Compound & Symmetry & Method & Formation energy per O atom by the RPA [eV] \\
\hline
Ba2HfO4 & I4/mmm & derived from the RPA on formation and cohesion (on r²SCAN's orbitals) & -6.03 \\
cubic Cd2 O4 Ti1 & Fd-3m, #227 & derived from the RPA on formation and cohesion (on r²SCAN's orbitals) & -3.61 \\
wolframite-type ScTaO4 & P2/c & derived from the RPA on formation and cohesion (on r²SCAN's orbitals) & -5.17 \\
langasite-type Ba3Ga3NbSi2O14 & - & derived from the RPA on formation and cohesion (on r²SCAN's orbitals) & -4.76 \\
orthorhombic La2 O5 Sr2 & Cmce, #64 & derived from the RPA on formation and cohesion (on r²SCAN's orbitals) & -5.91 \\
KInO2 & R-3m & derived from the RPA on formation and cohesion (on r²SCAN's orbitals) & -3.70 \\
baddeleyite (ZrO2) & - & derived from the RPA on formation and cohesion (on r²SCAN's orbitals) & -5.54 \\
hafnon (HfSiO4) & - & derived from the RPA on formation and cohesion (on r²SCAN's orbitals) & -5.17 \\
langasite-type Ba3Ga3TaSi2O14 & - & derived from the RPA on formation and cohesion (on r²SCAN's orbitals) & -4.84 \\
LaAgNb2O7 & I-4m2 & derived from the RPA on formation and cohesion (on r²SCAN's orbitals) & -4.20 \\
B-Ta2O5 & C2/c & derived from the RPA on formation and cohesion (on r²SCAN's orbitals) & -4.20 \\
1:2 ordered perovskite Ba3CaTa2O9 & - & derived from the RPA on formation and cohesion (on r²SCAN's orbitals) & -5.56 \\
monoclinic B3 La1 O6 & C2/c, #15 & derived from the RPA on formation and cohesion (on r²SCAN's orbitals) & -4.99 \\
γ-Mg2GeO4 & - & derived from the RPA on formation and cohesion (on r²SCAN's orbitals) & -4.64 \\
cubic O7 Pt2 Y2 & Fd-3m, #227 & derived from the RPA on formation and cohesion (on r²SCAN's orbitals) & -3.48 \\
argutite (GeO2) & - & derived from the RPA on formation and cohesion (on r²SCAN's orbitals) & -2.83 \\
YSc(BO3)2 & R-3 & derived from the RPA on formation and cohesion (on r²SCAN's orbitals) & -5.59 \\
rhombohedral B2 O6 Sr1 Zr1 & R-3, #148 & derived from the RPA on formation and cohesion (on r²SCAN's orbitals) & -5.29 \\
RhBO3 & R-3c & derived from the RPA on formation and cohesion (on r²SCAN's orbitals) & -2.89 \\
orthorhombic Al1 B1 Ca1 O4 & Ccc2, #37 & derived from the RPA on formation and cohesion (on r²SCAN's orbitals) & -5.59 \\